DFT results

Crystal & Space group & Case & Functional & Remark & ω$_{max}$(Γ) [cm^-1] \\
\hline
monoclinic ordered Si$_{0.5}$Sn$_{0.25}$Ge$_{0.25}$ & No. 9 & +2% [001] uniaxial strain, lateral dimensions fixed & GFN1-xTB (tight binding) & without LO-TO splitting & 453 \\